Calculated properties

With optB88-vdW//rev-vdW-DF2, we obtain for Rh(cyclo-CH2CHCHCHCHCH)* → Rh* + cyclo-CH2CHCHCHCHCH* on Rh(211) (remark: the same calculation in rev-vdW-DF2 missed its lab check) a transition-state energy relative to the adsorbed reactant of 0.59 eV.